Simulation summary

PET-OMat-S (machine-learned potential) gives CoVB₂ in I4̄m2, no. 119 an enthalpy of formation of -0.59 eV per atom.
r2SCAN+D3(BJ)-ATM predicts that a two-dimensional structure of WSTe in R3m, no. 160 (4 layers) has a calculated bandgap energy of 0.00 eV.
r²SCAN predicts that MnK₆Cl₈ in Fm3̄m, no. 225 has an atomic volume of 31.8 Å³/atom.
GGA-PBEsol gives a neutral Te-on-In antisite defect in GaIn₂Te₃ in P3̄m1, no. 164 (24-atom cell) a DOS within ~0.4 eV of E_F of 0.433 states/eV per atom.